Simulation summary

- Hf4ZrZn [P4/mmm]: DFT-r2SCAN EFG tensor eigenvalue Vzz for Zr -2.13 ×10²¹ V/m², η of the EFG at Zr 0.00, magnitude of the Zr quadrupole coupling constant 9.05 MHz, highest ν_NQR(Zr) 2.71 MHz, EFG tensor eigenvalue Vzz for Zn -1.73 ×10²¹ V/m², η of the EFG at Zn 0.00
- Y4Rh3Ag [P4/mmm]: DFT-r2SCAN EFG tensor eigenvalue Vzz for Ag 1.87 ×10²¹ V/m², η of the EFG at Ag 0.00
- BaSrAu2Sb2 [P-3m1]: r²SCAN+rVV10 EFG tensor eigenvalue Vzz for Ba -0.77 ×10²¹ V/m², η of the EFG at Ba 0.00, magnitude of the Ba quadrupole coupling constant 4.39 MHz, highest ν_NQR(Ba) 2.19 MHz, EFG tensor eigenvalue Vzz for Sr 0.05 ×10²¹ V/m², η of the EFG at Sr 0.00
- Ca8Bi5P [I-4]: r²SCAN+rVV10 EFG tensor eigenvalue Vzz for P 2.13 ×10²¹ V/m², η of the EFG at P 0.00
- Mg3RhAl3Ge2 [P-62m]: DFT-r2SCAN EFG tensor eigenvalue Vzz for Mg -0.84 ×10²¹ V/m², η of the EFG at Mg 0.17, magnitude of the Mg quadrupole coupling constant 4.06 MHz, highest ν_NQR(Mg) 1.21 MHz, EFG tensor eigenvalue Vzz for Rh 5.47 ×10²¹ V/m², η of the EFG at Rh 0.00
- SiTeI [C2/m]: r²SCAN+rVV10 EFG tensor eigenvalue Vzz for Si -3.03 ×10²¹ V/m², η of the EFG at Si 0.15, EFG tensor eigenvalue Vzz for Te -60.9 ×10²¹ V/m², η of the EFG at Te 0.43, EFG tensor eigenvalue Vzz for I 77.1 ×10²¹ V/m², η of the EFG at I 0.08
- BaMn2O3 [Immm]: r²SCAN+U EFG tensor eigenvalue Vzz for Ba 5.51 ×10²¹ V/m², η of the EFG at Ba 0.28, magnitude of the Ba quadrupole coupling constant 31.4 MHz, highest ν_NQR(Ba) 15.9 MHz, EFG tensor eigenvalue Vzz for Mn 2.36 ×10²¹ V/m², η of the EFG at Mn 0.36
- ScGeF7 [P21/m]: DFT-r2SCAN EFG tensor eigenvalue Vzz for Sc 3.02 ×10²¹ V/m², η of the EFG at Sc 0.44, magnitude of the Sc quadrupole coupling constant 16.1 MHz, highest ν_NQR(Sc) 3.37 MHz, EFG tensor eigenvalue Vzz for Ge -6.56 ×10²¹ V/m², η of the EFG at Ge 0.00
- Li2Mn2As2H [I4/mmm]: DFT-r2SCAN EFG tensor eigenvalue Vzz for H -0.40 ×10²¹ V/m², η of the EFG at H 0.00, magnitude of the H quadrupole coupling constant 0.028 MHz, highest ν_NQR(H) 0.021 MHz
- MgV3O9 [C2/c]: DFT-r2SCAN EFG tensor eigenvalue Vzz for Mg -0.50 ×10²¹ V/m², η of the EFG at Mg 0.82, magnitude of the Mg quadrupole coupling constant 2.40 MHz, highest ν_NQR(Mg) 0.653 MHz
- Sr3Ca2Cu [Immm]: DFT-r2SCAN EFG tensor eigenvalue Vzz for Ca 0.65 ×10²¹ V/m², η of the EFG at Ca 0.52, magnitude of the Ca quadrupole coupling constant 0.638 MHz, highest ν_NQR(Ca) 0.133 MHz, EFG tensor eigenvalue Vzz for Cu -1.09 ×10²¹ V/m², η of the EFG at Cu 0.96
- YNbRu2 [P4/mmm]: DFT-r2SCAN EFG tensor eigenvalue Vzz for Y -2.92 ×10²¹ V/m², η of the EFG at Y 0.00, EFG tensor eigenvalue Vzz for Nb -0.27 ×10²¹ V/m², η of the EFG at Nb 0.00, magnitude of the Nb quadrupole coupling constant 2.08 MHz, highest ν_NQR(Nb) 0.346 MHz
- YCrMnSi2 [I-4m2]: DFT-r2SCAN EFG tensor eigenvalue Vzz for Mn 2.60 ×10²¹ V/m², η of the EFG at Mn 0.00, magnitude of the Mn quadrupole coupling constant 20.7 MHz, highest ν_NQR(Mn) 6.22 MHz, EFG tensor eigenvalue Vzz for Si 2.12 ×10²¹ V/m², η of the EFG at Si 0.44
- Sr2Ag [C2/m]: DFT-r2SCAN EFG tensor eigenvalue Vzz for Ag -3.93 ×10²¹ V/m², η of the EFG at Ag 0.27
- MgTi2In3 [P4/mmm]: DFT-r2SCAN EFG tensor eigenvalue Vzz for Mg 0.08 ×10²¹ V/m², η of the EFG at Mg 0.00, magnitude of the Mg quadrupole coupling constant 0.370 MHz, highest ν_NQR(Mg) 0.111 MHz, EFG tensor eigenvalue Vzz for Ti 3.43 ×10²¹ V/m², η of the EFG at Ti 0.00
- ScHfZr14 [Amm2]: DFT-r2SCAN EFG tensor eigenvalue Vzz for Sc -1.04 ×10²¹ V/m², η of the EFG at Sc 0.16, magnitude of the Sc quadrupole coupling constant 5.54 MHz, highest ν_NQR(Sc) 1.18 MHz, EFG tensor eigenvalue Vzz for Hf 5.56 ×10²¹ V/m², η of the EFG at Hf 0.09